| crystal | space group | case | functional | volume [A^3/atom] |
|---|---|---|---|---|
| RbCaAs | P-6m2, No. 187 | - | DFT (r2SCAN) | 38.9 |
| KAl2S2I3 | P-1, No. 2 | spin polarisation off | DFT (PBE) | 46.2 |